First-principles data

BeAl2SiN4 (space group I-42m) / r2SCAN's bands and phonons, by Fröhlich's formula / Fröhlich polaron coupling constant for the carrier type with stronger coupling, using phonons from r2SCAN: 2.0